DFT results

- lanthanum dibromide (space group No. 160), +1.2% biaxial strain parallel to (0001): HSE06+D3(BJ) (remark: without LO-TO splitting) highest Γ-point phonon frequency 188 cm-1
- RuPd2PtGe2 (space group P-4m2): DFT-LDA DOS within ~0.4 eV of EF 0.724 states/eV per atom
- omega-phase zirconium: MS2 DOS within ~0.2 eV of EF 0.937 states/eV per atom, Fermi-surface average of vF 3.256 10⁵ m/s
- BCSc (space group No. 194): r2SCAN+D3(BJ)-ATM product of resistivity and electron mean free path along the c direction 16.76 10⁻¹⁶ Ω m²
- CaCl2I2Rb2 (space group No. 139): DFT-LDA wavenumber of the lowest-lying optical phonon at the Brillouin zone centre (negative if imaginary) 32.89 cm-1, mean clamped-ion dielectric constant 3.224, long-wavelength refractive index n∞ averaged over polarisation directions 1.796, refractive index difference ne − no 0.047
- PPtY (space group No. 187): DFT (PBEsol) E_form -1.42 eV/atom
- Mo2PtRh (space group No. 47): DFT (PBEsol) DOS within ~0.2 eV of EF 0.726 states/eV per atom, Fermi-surface average of vF 4.320 10⁵ m/s, Hill shear modulus 165.2 GPa, E_Hill 418.9 GPa, Poisson's ratio (Voigt–Reuss–Hill average) 0.268, longitudinal acoustic velocity (polycrystalline average) 6.113 km s⁻¹
- BO4Ta (space group No. 216): DFT-LDA electron effective mass 0.66 m_e
- Ag2MgTe2 (space group No. 164): DFT-LDA elastic stiffness constant C13 43.40 GPa, elastic stiffness constant C33 107.6 GPa, elastic stiffness constant C44 31.43 GPa, Poisson's ratio (Voigt–Reuss–Hill average) 0.333, longitudinal acoustic velocity (polycrystalline average) 3.674 km s⁻¹, S-wave velocity of the polycrystalline material 1.838 km s⁻¹
- silver hydride (space group No. 194): vdW-DF3-opt1 DOS within ~0.2 eV of EF 0.150 states/eV per atom, Fermi-surface average of vF 3.260 10⁵ m/s
- L10 IrMn, under uniaxial strain of +0.75% in the [001] direction: DFT (PBEsol) magnetic moment 0.00 μB per atom
- MoSi2Ti3 (space group No. 65): hybrid DFT (HSE06) DOS within ~0.2 eV of EF 0.635 states/eV per atom
- ordered Ba0.25Sr0.5Ca0.25Se (space group No. 10): PET-OMAD-S+D3(BJ) (machine-learned potential) V/N 28.9 Å³/atom
- Be2ZnCdS4 (space group Pm): vdW-DF-cx (remark: doubtful: it includes the strain energy of another functional's geometry) E_form -0.95 eV/atom
- As5B2GaIn2 (space group No. 8): MACE-MPA-0 (machine-learned potential) E_form 0.06 eV/atom
- ordered Ga0.5Al0.5Sb (space group No. 160): HSE12s calculated lowest direct bandgap 1.015 eV
- Ba2In2P4Sr (space group No. 12): SOGGA V/N 26.8 Å³/atom
- MgYCuP2 (space group P3m1): TASK electron effective mass 0.46 m_e
- Ca4ZnO5 (space group I4): vdW-DF-cx E_form -2.92 eV/atom
- FeNbV (space group No. 74), with the lattice vectors of NbMnFe: revTPSS DOS within ~0.2 eV of EF 1.219 states/eV per atom
- Br6CsMgSb (space group No. 149), pressure: 6 GPa: BEEF-vdW V/N 31.5 Å³/atom
- ordered Ta1.5Nb0.5Rh2In (space group No. 38), -0.8% biaxial strain parallel to (010): PET-OMAD-S (machine-learned potential) E_strain 1.669 meV atom⁻¹, average in-plane stress (σxx + σyy)/2 (tensile > 0) -2.073 GPa
- Sr2MgSe3 (space group Immm): DFT (r2SCAN) calculated VBM–CBM gap 2.76 eV
- HfN3W2 (space group No. 155): DFT (r2SCAN) calculated VBM–CBM gap 0.00 eV